DFT results

trigonal V2W (P-3m1), (10-10) face, 3.7 Å slab / PBEsol / surface energy 3.10 J/m2
orthorhombic ScTiNi (Pnma), (001) face, 3.7 Å slab / HSE06 (remark: doubtful: it includes the strain energy of another functional's geometry) / surface energy 1.75 J/m2
rhombohedral YGaSe2 (R-3m), (11-20) face, 4.0 Å slab / HSE06 / surface energy 0.45 J/m2
monoclinic Rb3LuF6 (C2/m), (010) face, 9.9 Å slab / HISS (remark: doubtful: it includes the strain energy of another functional's geometry) / surface energy 0.29 J/m2
Co4Cu (I4/m), (101) surface, 8.9 Å film / SevenNet-l3i5 (machine-learned potential) / surface energy 2.59 J/m2
hexagonal Sc3PtZn3Si2 (P-62m), (10-10) face, 22.5 Å slab / r2SCAN / surface energy 1.63 J/m2
CaBiS2Br (C2/m), (100) surface, 13.2 Å film / LDA (remark: doubtful: it includes the strain energy of another functional's geometry) / surface energy 0.42 J/m2
tetragonal LaCoPdSb2 (P4/nmm), (110) face, 6.8 Å slab / HSE06 (remark: doubtful: it includes the strain energy of another functional's geometry) / surface energy 1.09 J/m2